Computed values

Q: What does r2SCAN meta-GGA give for an Al–vacancy defect pair (Al_Ga–V_O) in monoclinic gallium(III) oxide (remark: Al_Ga–v_O(+2) has rearranged away from the named sites)?
A: The complex binding energy (Al_Ga (q = 0) + V_O (q = +2) ⇌ (Al_Ga–V_O) (q = +2), > 0 is attractive) is 0.03 eV.

Task: estimate the r²SCAN with HSE06 band edges result for a Cl atom occupying an O lattice site (Cl_O) in triclinic Ca2(Se2O5)(SeO3) (#2) (2i position, fractional coordinates 0.25, 0.07, 0.96).
Answer: unpaired-spin count for q = +1 0.00, unpaired-spin count for q = 0 1 and unpaired-spin count for q = -1 0.00

Task: estimate the HSE06 hybrid DFT result for an Al atom occupying a Sn lattice site (Al_Sn) in rhombohedral SnS2 (tin disulfide) (#166) (multiplicity 6, Wyckoff letter c, fractional position 0, 0, 0.44) (remark: further charges may be stable).
Answer: (+/-) charge transition level above the VBM 0.63 eV and (+/-) charge transition level below the CBM 1.63 eV

Q: What does HSE06 hybrid DFT give for a (101)-oriented surface of triclinic Pb2(HF2)(PF6)F2 (#2) (top layer Pb, then F, from the bulk band edges)?
A: The IP is 8.10 eV.

Q: What does r²SCAN+rVV10 with HSE06 band edges give for a S monovacancy (V_S) in zincblende mercury sulfide (growth conditions giving the lowest defect formation energy) (remark: further charges may be stable)?
A: The formation energy (EF = Eg/2) is 0.21 eV.

Task: estimate the r²SCAN+rVV10 result for a random alloy of AgAlTe0.208S1.792 (I-42d).
Answer: average first-neighbour Ag–Te interatomic distance 2.76 Å, average first-neighbour Ag–S interatomic distance 2.56 Å, average first-neighbour Al–Te interatomic distance 2.57 Å and average first-neighbour Al–S interatomic distance 2.26 Å

Task: estimate the r2SCAN meta-GGA result for a (010)-oriented surface of double perovskite NaNd2IrO6 (top layer O, then O).
Answer: Δz of surface O (positive away from the slab center) -0.17 Å

Task: estimate the r2SCAN meta-GGA result for a dilute Cu solute in C15 TiCo2 (Fd-3m) (remark: it replaces Ti; with a chemical potential of -0.82 eV for the replaced atom).
Answer: dissolution energy from the elemental solute -0.10 eV

Q: What does r2SCAN meta-GGA give for a (001)-oriented surface of tetragonal LiUN2 (#141) (top layer N, then LiU)?
A: The surface energy is 0.86 J m-2.

Task: estimate the r2SCAN meta-GGA result for an Al–Ti defect pair (Al_Si–Ti_Si) in β-silicon nitride.
Answer: E_rel (lowest found at r = 3.89 Å, q = -1, zero at the nearest pair) -0.10 eV

Task: estimate the DD-RSH-CAM result for a N antisite on the B site (N_B) in tetragonal Mg3BN3 (magnesium boron nitride) (#123).
Answer: (0/-) charge transition level above the VBM 1.62 eV, (0/-) charge transition level below the CBM 0.25 eV, (-/2-) charge transition level above the VBM 1.66 eV and (-/2-) charge transition level below the CBM 0.21 eV

Q: What does HSE06 hybrid DFT give for an O monovacancy (V_O) in rhombohedral Ba3Sc4O9 (#166) (18h position, fractional coordinates 0.16, 0.84, 0.78) (remark: further charges may be stable)?
A: The (2+/+) charge transition level above the VBM is 3.34 eV, the (2+/+) charge transition level below the CBM is 1.61 eV, the (+/0) charge transition level above the VBM is 3.90 eV and the (+/0) charge transition level below the CBM is 1.06 eV.